Formula & Space group & Method & Shear modulus [GPa] & Young's modulus [GPa] \\
\hline
molybdenum antimonide (Mo$_{13}$Sb$_2$) & I4/mmm & r2SCAN meta-GGA & 65 & 167 \\